{"compound": "ordered Mg0.5Cd0.5Te", "space_group": "R3m, No. 160", "system": "-2% uniaxial strain along [0001]", "method": "BEEF-vdW", "strain-induced change in total energy [meV per atom]": 2.048, "σ (uniaxial, tension positive) [GPa]": -0.847}